Relaxed structures from a DFT study of Sc on Al's site in Al7BN8 (Cm)

They can include metastable forms and reference structures, such as a clean host or a free molecule. Learned potentials proposed many of the starting structures, and made any amorphous part.

A periodic cell (Al104B15N120Sc), relaxed in r2SCAN with forces of up to 0.10 eV/Å left:
240
Lattice="9.7746 -9.1373 5.2844 -9.7746 -9.1373 -5.2844 4.8652 -9.1373 -10.5552" pbc="T T T"
Al 0.057 -22.856 -13.134
Al 0.063 -19.794 -13.13
N -1.85 -19.677 -13.078
Al 0.077 -16.769 -13.079
Al -4.851 -16.739 -13.117
Al 0.059 -13.694 -13.133
N -1.814 -16.9 -12.888
N 0.811 -21.326 -12.287
N 0.659 -18.294 -12.253
N -4.238 -15.227 -12.266
N 0.811 -15.221 -12.279
B -2.429 -18.256 -12.212
Al -2.397 -15.22 -12.209
N 2.967 -21.319 -10.674
N 2.967 -15.229 -10.672
N -1.918 -12.184 -10.677
Al 4.865 -21.316 -10.553
N -1.92 -18.298 -10.621
Al -0.017 -12.182 -10.553
Al 4.852 -9.149 -10.561
N 3.109 -24.353 -10.54
Al 0.117 -21.322 -10.531
Al -0.02 -18.285 -10.539
N 3.128 -18.274 -10.527
Al -4.903 -15.226 -10.549
N -1.762 -15.214 -10.491
Al 0.114 -15.223 -10.519
Al 4.865 -15.231 -10.549
N 3.124 -12.183 -10.532
N 5.387 -25.914 -9.628
Al 2.477 -22.873 -9.643
N 5.485 -22.814 -9.632
N 0.607 -19.779 -9.626
Al 2.486 -19.765 -9.64
N 5.486 -19.821 -9.632
N 0.601 -16.778 -9.634
Al 2.482 -16.785 -9.642
N -4.282 -16.724 -9.632
Al -2.4 -16.721 -9.623
N 5.486 -16.726 -9.63
N -4.285 -13.727 -9.632
Al -2.405 -13.727 -9.623
N 0.606 -13.674 -9.63
Al 2.486 -13.672 -9.64
N 5.484 -13.735 -9.632
N 0.602 -10.686 -9.634
Al 2.482 -10.694 -9.643
N 5.49 -10.637 -9.632
Al 4.949 -22.855 -7.852
Al 0.065 -19.812 -7.851
Al 4.949 -19.786 -7.854
Al 9.831 -19.809 -7.85
Al 4.95 -16.764 -7.852
Al 0.066 -16.739 -7.853
Al 9.83 -16.742 -7.852
Al -4.823 -13.693 -7.854
Al 0.066 -13.713 -7.852
Al 4.951 -13.693 -7.853
Al -4.821 -10.673 -7.867
Al 0.066 -10.648 -7.856
N 3.03 -22.973 -7.799
N 7.915 -22.728 -7.797
N 7.913 -19.923 -7.795
N 3.032 -19.674 -7.797
N 3.032 -16.877 -7.8
N -1.851 -16.624 -7.786
N 7.914 -16.628 -7.796
N -1.852 -13.822 -7.786
N 7.914 -13.833 -7.794
N 3.034 -13.578 -7.798
N -6.738 -10.809 -7.834
N 3.034 -10.779 -7.8
Al 4.957 -10.665 -7.849
N -1.849 -10.533 -7.799
N 3.014 -7.487 -7.783
N 0.655 -21.322 -6.99
Al 2.494 -21.325 -6.984
N 5.699 -21.32 -7.01
B 7.328 -21.319 -6.991
N 10.418 -21.32 -6.985
N 0.817 -18.275 -7.014
B 2.447 -18.275 -6.997
N 5.539 -18.276 -6.991
Al 7.379 -18.274 -6.974
N 10.581 -18.275 -7.012
N -4.066 -15.226 -7.013
B -2.436 -15.225 -6.991
N 0.654 -15.227 -6.993
Al 2.495 -15.229 -6.985
N 5.702 -15.229 -7.012
B 7.332 -15.23 -6.992
N 10.418 -15.231 -6.99
B -7.32 -12.194 -7.008
N -4.233 -12.179 -6.993
Al -2.391 -12.176 -6.976
N 0.82 -12.178 -7.015
B 2.45 -12.177 -7
N 5.539 -12.182 -6.991
Al 7.38 -12.182 -6.974
N -4.056 -9.136 -7.029
B -2.432 -9.134 -7.005
N 0.647 -9.138 -6.987
Al 2.488 -9.138 -6.973
N 5.702 -9.132 -6.995
N 2.975 -18.276 -5.401
N 12.732 -18.285 -5.399
N -1.908 -15.227 -5.395
N 7.864 -15.232 -5.396
N -6.791 -12.215 -5.409
N 2.975 -12.175 -5.406
N -1.926 -9.129 -5.393
N 2.971 -6.091 -5.393
N 3.13 -21.327 -5.261
Al 5.006 -21.321 -5.253
Al 0.126 -18.273 -5.256
Al 4.875 -18.274 -5.276
N 8.021 -18.274 -5.25
Al -0.009 -15.226 -5.277
N 3.135 -15.226 -5.262
Al 5.012 -15.229 -5.256
Al 9.765 -15.232 -5.271
Al -4.891 -12.189 -5.275
N -1.748 -12.18 -5.254
Al 0.127 -12.179 -5.259
Al 4.875 -12.182 -5.277
N -6.579 -9.27 -5.339
Al -4.725 -9.171 -5.275
Al -0.018 -9.133 -5.273
Al 0.113 -6.093 -5.252
Al 9.9 -18.273 -5.25
N 8.015 -12.185 -5.247
N 3.13 -9.134 -5.25
Al 5.007 -9.137 -5.242
N 0.609 -19.824 -4.361
Al 2.49 -19.837 -4.379
N 5.497 -19.771 -4.359
Al 7.378 -19.763 -4.361
Al -2.389 -16.783 -4.363
N 5.5 -16.778 -4.36
Al 7.381 -16.784 -4.362
N 0.613 -16.724 -4.361
Al 2.495 -16.715 -4.37
N 10.39 -16.727 -4.351
Al 12.279 -16.719 -4.359
N -4.27 -13.684 -4.356
Al -2.389 -13.671 -4.366
N 0.611 -13.727 -4.364
Al 2.49 -13.729 -4.387
N 5.502 -13.679 -4.365
Al 7.381 -13.678 -4.364
Al -7.269 -10.674 -4.374
Al -2.381 -10.697 -4.356
N 0.607 -10.631 -4.356
Al 2.49 -10.624 -4.365
N -4.35 -7.583 -4.351
Al -2.426 -7.578 -4.361
N 0.604 -7.638 -4.354
Al 2.486 -7.645 -4.362
N 0.602 -4.544 -4.355
Al 2.486 -4.538 -4.365
N 10.374 -13.732 -4.348
N -4.253 -10.7 -4.349
N 5.487 -10.691 -4.346
Al 7.368 -10.708 -4.339
Sc -7.186 -7.635 -4.348
Al 0.082 -16.757 -2.58
Al 9.849 -16.763 -2.575
Al 4.959 -16.74 -2.583
N 3.042 -13.799 -2.566
Al 0.074 -13.688 -2.585
Al 4.958 -13.71 -2.592
Al 9.84 -13.693 -2.571
Al 0.08 -10.671 -2.575
Al 4.952 -10.646 -2.571
Al 0.065 -7.602 -2.578
Al 4.955 -7.623 -2.571
Al 0.072 -4.58 -2.574
N -1.84 -16.877 -2.52
N 7.932 -16.876 -2.517
N 3.046 -16.627 -2.53
N -1.842 -13.578 -2.524
N 7.925 -13.579 -2.515
N -1.834 -10.787 -2.516
N 7.922 -10.79 -2.503
N 3.035 -10.525 -2.52
N 3.037 -7.737 -2.519
N -1.861 -7.49 -2.523
N -1.843 -4.694 -2.517
N 3.034 -4.453 -2.522
N 0.666 -18.274 -1.717
Al 2.507 -18.299 -1.743
Al -2.383 -15.227 -1.709
N 0.824 -15.216 -1.741
B 2.469 -15.174 -1.74
N 5.557 -15.225 -1.732
Al 7.394 -15.228 -1.705
N 10.583 -15.226 -1.723
B 12.214 -15.228 -1.704
B -2.425 -12.185 -1.716
N 0.665 -12.182 -1.712
Al 2.505 -12.174 -1.709
N 5.708 -12.183 -1.731
B 7.338 -12.185 -1.709
Al -2.372 -9.147 -1.695
N 0.822 -9.133 -1.734
B 2.454 -9.131 -1.717
N 5.544 -9.136 -1.709
Al 7.385 -9.138 -1.692
B -2.428 -6.087 -1.711
N 0.656 -6.094 -1.712
Al 2.499 -6.095 -1.699
Al -2.38 -3.044 -1.702
N 0.823 -3.047 -1.735
N 3.019 -15.097 -0.226
N 7.866 -12.184 -0.112
N 2.983 -9.13 -0.118
Al 0.114 -15.215 0.013
Al 4.901 -15.187 -0.024
N 8.004 -15.233 0.034
N 3.145 -12.152 0.019
Al 5.02 -12.172 0.027
Al 9.764 -12.183 0.007
Al 0.137 -9.135 0.026
Al 4.883 -9.133 0.007
N 8.024 -9.136 0.032
N 3.141 -6.099 0.025
Al 5.018 -6.093 0.028
Al 0.135 -3.049 0.024
N 5.509 -13.719 0.93
Al 7.387 -13.732 0.924
Al 2.5 -13.636 0.9
Al 2.5 -10.678 0.915
N 5.506 -10.628 0.928
Al 7.386 -10.626 0.919
Al 2.501 -7.583 0.917
N 5.504 -7.639 0.927
Al 2.5 -4.614 0.916
Al 9.849 -10.649 2.703
N 7.932 -10.537 2.761
B 7.345 -9.139 3.563

A periodic cell (Al104B15N120Sc, charge +2), relaxed in r2SCAN with forces of up to 0.21 eV/Å left:
240
Lattice="9.7746 -9.1373 5.2844 -9.7746 -9.1373 -5.2844 4.8652 -9.1373 -10.5552" pbc="T T T"
Sc -2.536 -17.2 -14.532
N -1.405 -15.914 -13.482
N -1.879 -19.631 -13.055
Al -4.925 -16.684 -13.112
Al 0.071 -13.651 -13.101
N 0.804 -21.298 -12.297
N 0.624 -18.197 -12.307
N -4.203 -15.213 -12.295
N 0.944 -15.127 -12.242
Al -2.374 -14.951 -12.242
B -2.571 -18.696 -12.037
N 2.968 -21.311 -10.685
N -1.934 -18.331 -10.71
N 3.019 -15.205 -10.652
N 3.134 -24.337 -10.566
Al 0.003 -18.263 -10.581
Al -4.888 -15.208 -10.564
N -1.735 -15.214 -10.553
N -1.914 -12.124 -10.635
Al 0.121 -21.318 -10.54
N 3.124 -18.267 -10.543
Al 0.153 -15.199 -10.535
N 3.145 -12.158 -10.53
Al -0.017 -12.148 -10.55
Al 2.477 -22.865 -9.657
N 0.595 -19.758 -9.658
Al 2.485 -19.755 -9.654
N 0.599 -16.77 -9.658
Al 2.497 -16.77 -9.658
N -4.272 -16.717 -9.659
Al -2.402 -16.698 -9.669
N -4.262 -13.718 -9.655
Al 2.461 -10.681 -9.658
N 5.53 -10.614 -9.657
N 5.275 -25.933 -9.622
N 5.509 -22.82 -9.639
N 5.495 -19.824 -9.639
N 5.502 -16.727 -9.64
Al -2.38 -13.702 -9.636
N 0.616 -13.652 -9.636
Al 2.5 -13.651 -9.648
N 5.511 -13.717 -9.638
N 0.599 -10.657 -9.633
Al 4.936 -22.818 -7.858
Al 0.075 -19.802 -7.868
Al 4.949 -19.758 -7.858
Al 9.833 -19.779 -7.854
Al 4.951 -16.751 -7.868
Al 0.068 -16.733 -7.876
Al 9.832 -16.724 -7.863
Al -4.806 -13.685 -7.876
Al 0.073 -13.701 -7.866
Al 4.953 -13.693 -7.869
Al -4.816 -10.661 -7.87
Al 4.93 -10.698 -7.901
Al 0.059 -10.631 -7.865
N 3.032 -22.964 -7.812
N 7.919 -19.836 -7.796
N 3.028 -19.657 -7.816
N 3.032 -16.868 -7.819
N -1.848 -16.629 -7.832
N 7.917 -16.596 -7.801
N -1.844 -13.823 -7.804
N 7.933 -13.828 -7.818
N 3.04 -13.559 -7.805
N -6.732 -10.78 -7.837
N 3.038 -10.764 -7.817
N -1.849 -10.513 -7.801
N 2.993 -7.476 -7.778
N 7.918 -22.462 -7.681
N 0.658 -21.314 -7.011
Al 2.499 -21.31 -6.995
N 5.688 -21.278 -7.009
N 10.442 -21.27 -6.97
B 7.348 -21.213 -6.968
N 0.817 -18.265 -7.034
B 2.449 -18.272 -7.025
N 5.536 -18.247 -6.991
Al 7.377 -18.227 -6.973
N 10.582 -18.25 -7.02
N -4.061 -15.223 -7.036
B -2.435 -15.218 -7.016
N 0.657 -15.22 -7.014
Al 2.495 -15.221 -7.018
N 5.705 -15.215 -7.021
B 7.337 -15.236 -7.006
N 10.419 -15.214 -6.996
Al 7.378 -12.252 -6.974
B -7.304 -12.195 -7.038
N -4.22 -12.173 -7.013
Al -2.383 -12.167 -6.996
N 0.825 -12.165 -7.023
B 2.449 -12.175 -7.014
N 5.546 -12.173 -7.001
N 5.761 -9.154 -7.027
N -4.056 -9.127 -7.038
B -2.418 -9.133 -7.014
N 0.651 -9.125 -7.003
Al 2.475 -9.136 -6.985
N 2.983 -18.278 -5.427
N 12.706 -18.278 -5.418
N -1.909 -15.228 -5.42
N 7.857 -15.218 -5.404
N -6.756 -12.248 -5.435
N 2.987 -12.167 -5.417
N -1.87 -9.158 -5.419
N 2.988 -6.086 -5.406
N 3.141 -21.314 -5.273
Al 5.017 -21.294 -5.258
Al 0.119 -18.276 -5.281
Al 4.884 -18.26 -5.278
Al 9.896 -18.248 -5.256
Al -0.016 -15.228 -5.305
N 3.131 -15.224 -5.29
Al 5.01 -15.221 -5.27
Al 9.76 -15.22 -5.28
Al -4.859 -12.198 -5.297
N -1.748 -12.182 -5.269
Al 0.122 -12.172 -5.273
Al 4.88 -12.182 -5.279
N 8.01 -12.19 -5.257
N -6.544 -9.267 -5.336
Al -4.679 -9.15 -5.276
Al 0.014 -9.143 -5.287
N 3.135 -9.139 -5.264
Al 0.148 -6.075 -5.261
N 8.017 -18.238 -5.247
Al 4.991 -9.129 -5.226
Al 2.484 -16.737 -4.458
Al 2.48 -13.72 -4.453
Al -7.24 -10.747 -4.461
N 0.618 -19.812 -4.375
Al 2.498 -19.83 -4.389
N 5.495 -19.749 -4.356
Al 7.375 -19.724 -4.35
Al -2.395 -16.779 -4.385
Al 7.372 -16.762 -4.356
N 0.612 -16.724 -4.383
N 10.393 -16.704 -4.354
Al 12.282 -16.702 -4.38
N -4.26 -13.688 -4.372
Al -2.387 -13.674 -4.388
N 0.609 -13.729 -4.38
Al 7.374 -13.687 -4.357
N 10.372 -13.722 -4.356
N -4.262 -10.705 -4.354
Al -2.372 -10.694 -4.372
N 5.5 -10.683 -4.359
N 0.62 -10.638 -4.359
Al 2.494 -10.63 -4.363
N -4.103 -7.645 -4.391
Al -2.268 -7.596 -4.389
N 0.616 -7.637 -4.364
Al 2.496 -7.64 -4.371
N 0.631 -4.528 -4.368
Al 2.506 -4.524 -4.381
N 5.484 -16.753 -4.345
N 5.485 -13.679 -4.348
Al 7.374 -10.744 -4.308
Al 0.047 -16.789 -2.617
Al 4.967 -16.721 -2.566
Al 9.843 -16.743 -2.578
N 3.005 -16.577 -2.569
N 3.002 -13.894 -2.567
Al -4.79 -13.707 -2.596
Al 0.047 -13.661 -2.61
Al 4.96 -13.732 -2.565
Al 9.833 -13.69 -2.577
Al 0.081 -10.661 -2.58
Al 4.952 -10.656 -2.569
Al -4.766 -10.615 -2.581
Al 0.101 -7.597 -2.574
Al 4.965 -7.624 -2.584
Al -4.538 -7.457 -2.629
Al 0.117 -4.57 -2.584
N -1.846 -16.861 -2.54
N 7.916 -16.852 -2.51
N -1.849 -13.568 -2.539
N 7.905 -13.584 -2.514
N -1.843 -10.772 -2.523
N 7.928 -10.789 -2.508
N 3.042 -10.57 -2.522
N 3.051 -7.75 -2.533
N -1.808 -7.474 -2.515
N -1.778 -4.653 -2.504
N 3.053 -4.441 -2.541
B 2.327 -15.238 -2.221
N 0.869 -15.232 -1.796
N 0.662 -18.266 -1.725
Al 2.497 -18.282 -1.724
Al -2.387 -15.216 -1.723
Al 7.364 -15.22 -1.67
N 10.595 -15.211 -1.732
B 12.207 -15.215 -1.707
B -2.423 -12.165 -1.722
N 0.655 -12.187 -1.719
Al 2.487 -12.207 -1.689
N 5.695 -12.191 -1.731
B 7.341 -12.195 -1.703
Al -2.365 -9.115 -1.712
N 0.838 -9.138 -1.738
B 2.462 -9.145 -1.714
N 5.549 -9.139 -1.726
Al 7.388 -9.13 -1.708
N 0.69 -6.085 -1.718
Al 2.524 -6.095 -1.716
B -2.355 -6.014 -1.674
Al -2.361 -3.017 -1.704
N 0.851 -3.033 -1.746
N 5.484 -15.223 -1.63
N 7.879 -12.175 -0.126
N 2.995 -9.152 -0.134
Al 0.146 -15.221 0.013
N 8.055 -15.204 0.028
Al 0.004 -12.178 0.003
N 3.148 -12.243 0.031
Al 5.039 -12.198 0.041
Al 9.778 -12.174 -0.008
Al 0.143 -9.136 0.02
Al 4.893 -9.141 -0.005
N 8.022 -9.13 0.014
Al 0.038 -6.085 0.003
N 3.157 -6.113 0.008
Al 5.029 -6.096 0.011
Al 0.147 -3.048 0.002
Al 4.972 -15.254 0.16
N 3.222 -15.361 0.911
Al 7.435 -13.718 0.943
Al 2.516 -10.692 0.913
N 5.504 -10.634 0.918
Al 7.386 -10.622 0.906
Al 2.514 -7.593 0.904
N 5.504 -7.641 0.913
Al 2.521 -4.634 0.896
N 5.568 -13.702 0.976
Al 2.509 -13.614 1.101
Al 9.858 -10.649 2.683
N 7.942 -10.516 2.747
B 7.332 -9.134 3.548
Al 9.707 -9.159 5.243

A periodic cell (Al104B15N120Sc, charge -2), relaxed in r2SCAN with forces of up to 0.11 eV/Å left:
240
Lattice="9.7746 -9.1373 5.2844 -9.7746 -9.1373 -5.2844 4.8652 -9.1373 -10.5552" pbc="T T T"
Al -0.05 -13.751 -13.167
Al 0.058 -22.853 -13.141
N -1.858 -19.754 -13.085
Al 0.048 -19.783 -13.139
Al -4.819 -16.743 -13.123
Al -0.02 -16.705 -13.116
N -1.873 -17.068 -12.819
Al -2.313 -15.204 -12.405
N 0.811 -21.323 -12.294
N 0.638 -18.266 -12.282
N -4.206 -15.225 -12.291
N 0.847 -15.219 -12.273
B -2.448 -18.308 -12.198
N 2.978 -21.32 -10.683
N 2.982 -15.227 -10.671
N 3.118 -24.352 -10.553
N -1.932 -18.341 -10.585
Al -0.035 -18.282 -10.566
Al -4.871 -15.223 -10.583
N -1.762 -15.211 -10.572
Al -0.033 -12.177 -10.574
N -1.93 -12.127 -10.625
Al 0.115 -21.324 -10.538
N 3.123 -18.27 -10.545
Al 0.106 -15.22 -10.546
N 3.121 -12.183 -10.548
Al 2.485 -19.765 -9.659
Al 2.473 -16.782 -9.66
Al -2.397 -16.714 -9.683
Al -2.401 -13.727 -9.678
Al 2.478 -13.671 -9.659
Al 2.481 -10.692 -9.66
N 5.384 -25.913 -9.636
Al 2.496 -22.873 -9.646
N 5.503 -22.822 -9.634
N 0.606 -19.778 -9.642
N 5.48 -19.816 -9.634
N 0.593 -16.777 -9.648
N -4.284 -16.726 -9.648
N 5.489 -16.726 -9.639
N -4.285 -13.721 -9.646
N 0.6 -13.671 -9.643
N 5.488 -13.731 -9.639
N 0.603 -10.68 -9.647
N 5.485 -10.641 -9.639
Al 4.987 -22.843 -7.855
Al 0.067 -19.815 -7.866
Al 4.938 -19.764 -7.856
Al 9.816 -19.815 -7.856
Al 4.941 -16.754 -7.864
Al 0.054 -16.738 -7.874
Al 9.832 -16.741 -7.857
Al -4.818 -13.692 -7.871
Al 0.055 -13.711 -7.873
Al 4.943 -13.696 -7.864
Al -4.832 -10.664 -7.86
Al 4.949 -10.68 -7.857
Al 0.065 -10.64 -7.871
N 3.043 -22.968 -7.803
N 7.907 -19.836 -7.79
N 3.021 -19.664 -7.812
N 3.023 -16.873 -7.817
N -1.862 -16.619 -7.813
N 7.915 -16.605 -7.798
N -1.861 -13.828 -7.812
N 7.914 -13.85 -7.798
N 3.027 -13.578 -7.816
N -6.746 -10.806 -7.832
N 3.026 -10.785 -7.815
N -1.85 -10.519 -7.792
N 3.026 -7.486 -7.787
N 7.848 -22.487 -7.682
N 0.661 -21.322 -6.999
Al 2.505 -21.323 -6.992
N 5.659 -21.269 -6.994
N 10.398 -21.34 -7.007
B 7.315 -21.247 -6.965
N 0.805 -18.273 -7.028
B 2.44 -18.278 -7.015
N 5.527 -18.251 -6.989
N 10.58 -18.275 -7.016
Al 7.37 -18.235 -6.972
N -4.072 -15.226 -7.026
B -2.44 -15.227 -7.015
N 0.644 -15.225 -7.011
Al 2.484 -15.226 -7.006
N 5.696 -15.225 -7.019
B 7.338 -15.227 -7.006
N 10.421 -15.229 -6.997
B -7.318 -12.189 -7.014
N -4.235 -12.179 -7.003
Al -2.394 -12.177 -6.997
N 0.809 -12.176 -7.03
B 2.443 -12.171 -7.016
N 5.53 -12.196 -6.992
Al 7.374 -12.213 -6.974
N 5.665 -9.172 -6.985
N -4.053 -9.134 -7.032
B -2.434 -9.131 -7.003
N 0.654 -9.135 -6.995
Al 2.497 -9.138 -6.982
N 2.966 -18.277 -5.426
N 12.737 -18.283 -5.411
N -1.916 -15.227 -5.409
N 7.869 -15.228 -5.396
N -6.793 -12.212 -5.417
N 2.967 -12.171 -5.43
N -1.911 -9.13 -5.397
N 2.99 -6.092 -5.407
N 3.121 -21.32 -5.259
Al 0.116 -18.276 -5.271
Al 4.867 -18.262 -5.276
Al 9.895 -18.267 -5.255
Al -0.018 -15.227 -5.295
N 3.125 -15.226 -5.286
Al 5.004 -15.226 -5.262
Al 9.772 -15.231 -5.274
Al -4.896 -12.184 -5.285
N -1.757 -12.179 -5.27
Al 0.116 -12.175 -5.275
Al 4.868 -12.191 -5.278
N -6.583 -9.25 -5.333
Al -4.742 -9.166 -5.277
Al -0.012 -9.13 -5.279
Al 0.116 -6.093 -5.258
Al 4.998 -21.303 -5.249
N 8.014 -18.253 -5.244
N 8.011 -12.202 -5.243
Al 5 -9.151 -5.241
N 3.121 -9.142 -5.249
N 0.605 -19.819 -4.367
Al 2.485 -19.829 -4.38
Al -2.395 -16.784 -4.376
N 5.497 -16.767 -4.359
Al 7.375 -16.769 -4.357
N 0.601 -16.726 -4.383
Al 2.484 -16.724 -4.399
N 10.4 -16.724 -4.355
Al 12.297 -16.715 -4.365
N -4.277 -13.684 -4.368
Al -2.396 -13.669 -4.379
N 0.597 -13.725 -4.388
Al 2.478 -13.722 -4.418
N 5.497 -13.685 -4.361
Al 7.375 -13.688 -4.357
N 10.384 -13.732 -4.353
Al -7.267 -10.655 -4.375
N -4.256 -10.704 -4.359
Al -2.387 -10.692 -4.367
N 0.604 -10.634 -4.363
Al 2.486 -10.631 -4.362
N -4.325 -7.608 -4.369
Al -2.436 -7.579 -4.363
N 0.618 -7.636 -4.362
Al 2.499 -7.641 -4.372
N 0.616 -4.546 -4.363
Al 2.499 -4.543 -4.376
N 5.48 -19.752 -4.349
Al 7.365 -19.735 -4.343
N 5.473 -10.706 -4.341
Al 7.358 -10.73 -4.325
Sc -7.157 -7.538 -4.291
Al 0.072 -16.761 -2.598
Al 9.851 -16.758 -2.579
N 3.036 -16.658 -2.592
Al 4.945 -16.732 -2.577
N 3.031 -13.782 -2.62
Al 0.064 -13.684 -2.603
Al 4.945 -13.72 -2.58
Al 9.843 -13.696 -2.576
Al 0.074 -10.672 -2.579
Al 4.943 -10.656 -2.566
Al 0.07 -7.603 -2.587
Al 4.96 -7.625 -2.587
Al 0.077 -4.58 -2.583
N -1.847 -16.878 -2.536
N 7.932 -16.866 -2.517
N -1.851 -13.574 -2.539
N 7.927 -13.586 -2.512
N -1.84 -10.783 -2.525
N 7.922 -10.802 -2.499
N 3.028 -10.534 -2.513
N 3.043 -7.738 -2.527
N -1.841 -7.491 -2.532
N -1.827 -4.693 -2.525
N 3.04 -4.454 -2.531
N 0.791 -15.217 -1.787
B 2.455 -15.169 -1.793
N 0.659 -18.274 -1.729
Al 2.505 -18.282 -1.73
Al -2.377 -15.226 -1.718
N 5.537 -15.226 -1.704
Al 7.371 -15.227 -1.69
N 10.591 -15.226 -1.729
B 12.23 -15.231 -1.716
B -2.427 -12.181 -1.724
N 0.659 -12.184 -1.722
Al 2.503 -12.201 -1.689
N 5.706 -12.184 -1.73
B 7.34 -12.184 -1.703
Al -2.396 -9.13 -1.714
N 0.824 -9.135 -1.741
B 2.455 -9.143 -1.72
N 5.54 -9.137 -1.718
Al 7.381 -9.137 -1.712
B -2.43 -6.085 -1.719
N 0.666 -6.094 -1.72
Al 2.506 -6.096 -1.709
Al -2.405 -3.058 -1.718
N 0.825 -3.047 -1.744
N 2.979 -15.103 -0.382
N 7.879 -12.183 -0.116
N 2.979 -9.14 -0.125
Al 0.143 -15.215 0.002
Al 4.826 -15.186 0.038
N 8.014 -15.232 0.036
Al 0.025 -12.194 0.007
N 3.134 -12.195 0.043
Al 5.003 -12.178 0.029
Al 9.772 -12.184 0.001
Al 0.134 -9.137 0.016
Al 4.876 -9.137 0
N 8.015 -9.136 0.017
Al 0.006 -6.091 -0.002
N 3.138 -6.099 0.019
Al 5.014 -6.093 0.016
Al 0.133 -3.047 0.013
N 5.524 -13.696 0.92
Al 7.378 -13.733 0.924
Al 2.5 -10.704 0.928
N 5.502 -10.624 0.919
Al 7.379 -10.63 0.91
Al 2.503 -7.589 0.912
N 5.499 -7.638 0.917
Al 2.503 -4.609 0.91
Al 2.572 -13.768 0.99
Al 9.843 -10.65 2.699
N 7.926 -10.54 2.753
B 7.341 -9.142 3.558
Al 9.776 -9.139 5.277
